According to LC-ωPBE, Rh on the Mg site in zincblende magnesium selenide [F-43m] (1 of 27 replaced) has a computed HOMO-LUMO gap of 7.363 eV, a total spin magnetic moment of the cell of 3 μ_B and a maximum site-projected spin moment of 2.019 μ_B.
At the PBEsol level, the (10-10) surface of Y3RhIn2Al3 [P-62m] (18.5 Å film) (remark: doubtful) shows a mean density of states in a window of roughly ±0.2 eV centred on E_F of 0.658 states/eV per atom.
According to r2SCAN, a neutral Ir vacancy (site 1 of 3) in FeIr5 [Cmmm] (supercell of 48 atoms) has a mean density of states in a window of roughly ±0.4 eV centred on E_F of 0.939 states/eV per atom, a near-E_F spin polarization of 0.91 %, a total spin magnetic moment of the cell of 0.359 μ_B and a maximum site-projected spin moment of 3.255 μ_B.
According to r2SCAN+SOC, In on the Sn site in Ba3LaSn2O9 [P-3m1] (1 of 4 replaced) has a mean density of states in a window of roughly ±0.4 eV centred on E_F of 0.679 states/eV per atom.
At the N12-SX level, a neutral Co vacancy in Ba2LaCo2TaO8 [P4/mmm] (supercell of 28 atoms) shows a total spin magnetic moment of the cell of 7.001 μ_B and a maximum site-projected spin moment of 2.452 μ_B.
At the r2SCAN+D3(BJ)-ATM level, a (100)-oriented surface of zircon-type lutetium orthovanadate [I41/amd] (3.5 Å thick) shows an electron affinity (EA) of 3.59 eV.
According to r2SCAN, a neutral Ge-on-Cr antisite in CrGeO4 [I41md] (36-atom cell, from the pure elements) has a formation energy E_f of 1.12 eV.
According to HSE12s, Ca2ScAg3 [P4/mmm] has an elastic constant C33 of 71.26 GPa, an elastic constant C44 of 14.80 GPa and a Poisson's ratio ν_H in the Hill approximation of 0.334.
At the PBEsol level, Zn on the Co site in Heusler FeCo2Ge (1 of 16 replaced) (remark: doubtful) shows a near-E_F spin polarization of -64.79 %.
At the r2SCAN level, a (110)-oriented surface of Y3Co2Ni [P4/mmm] (9.4 Å thick) shows an E_vac − E_F of 3.52 eV.
At the r2SCAN+SOC level, Ir on the Pt site (4-fold site) in Ba2Pt3AuGa4 [P-4m2] (1 of 12 replaced) (remark: doubtful: it includes the strain energy of another functional's geometry) shows an energy of substitution of 0.95 eV.
At the LDA level, Ti3Te [Pm-3n] shows a mean density of states in a window of roughly ±0.4 eV centred on E_F of 1.390 states/eV per atom.
According to r2SCAN, a (100) film of CoPt2Ni4 (about 8 Å thick (on the ordered crystal's own axes), with Fe for the outermost Pt) has an E_vac − E_F of 4.41 eV.
According to optPBE-vdW, Cu8Ti2Pt [C2/m] (remark: doubtful: it includes the strain energy of another functional's geometry) has an energy of mixing ΔE_mix (reference states: Cu8Ti3 and Cu8Pt3, both in space group C2/m) of -0.896 meV per atom.
At the optB88-vdW level, Ag substituting for Mn in MnCo2Sn [Fm-3m] (12.5% Ag) shows a mean density of states in a window of roughly ±0.4 eV centred on E_F of 0.573 states/eV per atom, a near-E_F spin polarization of 24.33 %, a total spin magnetic moment of the cell of 35.27 μ_B and a maximum site-projected spin moment of 3.117 μ_B.
At the HSE06+D3(BJ) level, a nanosheet of V2Sn3S10 [C2/m] (1L) (remark: doubtful: the cells may be in different spin or electronic states, so their differences needn't come from the stated change) shows a maximum site-projected spin moment of 1.163 μ_B.
According to r2SCAN, a (010)-oriented surface of ordered Cd0.75Hg0.25Se [Pmc21] (14.9 Å thick) has an electron affinity (EA) of 4.76 eV.
At the HSE06 level, a neutral S-on-As antisite in KAsS3 [P21] (30-atom cell) (remark: doubtful) shows a computed largest spacing between adjacent energy levels near the Fermi level of 1.233 eV.
According to HSE06, ordered BaSi1.25Ge0.75 [R3] has a computed E_g of 0.42 eV.
According to r2SCAN+SOC, a neutral Sn vacancy in La5Sn3Br [P63/mcm] (36-atom cell) has a mean density of states in a window of roughly ±0.4 eV centred on E_F of 0.830 states/eV per atom.
At the HSE06 level, a thin film exposing the (110) face of RhZn (roughly 10 Å in thickness, outermost Rh sites occupied by Au) shows a computed E_g of 0.00 eV.
At the mBEEF level, a (110)-oriented surface of Y2ZnAl [Fm-3m] (7.5 Å thick) (remark: doubtful: it includes the strain energy of another functional's geometry) shows a surface energy of 1.11 J m⁻².
At the HSE03 level, a thin film exposing the (010) face of SrAg2In5 (thickness: approx. 12 Å, indexing: ordered cell, substitution: Pb for outermost In) shows a mean density of states in a window of roughly ±0.2 eV centred on E_F of 0.392 states/eV per atom.
According to vdW-DF2, As on the S site (site 4 of 4) in Y2MnS4 [Cmc21] (1 of 16 replaced) (remark: not the ground state; doubtful: it includes the strain energy of another functional's geometry) has an energy of substitution of 3.28 eV.
At the r2SCAN level, W substituting for Mo (site 2 of 4) in Ti4Mo4C3N5 [P3m1] (25% W) shows a mean density of states in a window of roughly ±0.4 eV centred on E_F of 0.486 states/eV per atom.
According to PET-MAD-S 1.6 (machine-learned potential), Y8Ti [I4/mmm] has an elastic constant C44 of 22.38 GPa, a Poisson's ratio ν_H in the Hill approximation of 0.354, a longitudinal wave speed c_L in a polycrystal of 3.518 km/s, a polycrystalline shear wave velocity of 1.673 km/s and a Debye temperature from elastic constants of 178.0 K.
At the MS-B86bl level, the (010) surface of MgCdTe2 [C2/m] (10.5 Å film) (remark: doubtful) shows a mean density of states in a window of roughly ±0.2 eV centred on E_F of 0.222 states/eV per atom.
According to rMS-RPBEl, a (001)-oriented surface of BaAg2HfSe4 [I222] (12.7 Å thick) has an ionisation energy of 4.91 eV.
According to N12, Al on the Co site in Ti3NbRu3Co [Amm2] (1 of 4 replaced) (remark: doubtful: it includes the strain energy of another functional's geometry) has an energy of substitution of 0.09 eV.
At the HSE12s level, the (100) surface of Sc2S2Se [Immm] (3.7 Å film) shows an ionisation energy of 6.24 eV.
At the SevenNet-l3i5 (machine-learned potential) level, BaLuAuTe3 [Cmcm] shows a volume per atom of 32.5 A^3/atom.
At the optPBE-vdW level, the (100) surface of Ti2NiAl [I4/mmm] (6.2 Å film) shows a computed E_g of 0.00 eV.